First-principles data

crystal  space group  system  theory  E_vac − E_CBM [eV]
(11-20)-oriented CuPt-ordered AlGaAs2 surface  -  d_slab = 10.0 Å  LDA  4.64
(1 1 0)-oriented InScY2N4 surface  P4mm, No. 99  d_slab = 4.7 Å  SCAN  2.33